Calculated properties

At the DFT (PBEsol) level, NiAu4 (space group I4/mmm) shows a compression modulus of 182 GPa.